Simulation summary

Os2BaP2 (space group I4/mmm), DFT-r2SCAN optimised crystal structure / HSE06 / product of bulk resistivity and electron mean free path for current along a, with constant mean free path 22.0 ×10⁻¹⁶ Ω m² / (ρ₀λ)_c, constant mean free path 41.6 ×10⁻¹⁶ Ω m² / ρ_0λ from the directionally averaged conductivity in the constant-mean-free-path approximation 26.1 ×10⁻¹⁶ Ω m²